Task: estimate the r2SCAN result for Ta3Si5C8 (P3m1).
Answer: volume per atom 11.8 Å^3/atom